Q: What does r²SCAN+rVV10 give for C11H8O3 (space group C2/c)?
A: The C–H nearest-neighbor distance is 1.08 Å and the C–O nearest-neighbor distance is 1.21 Å.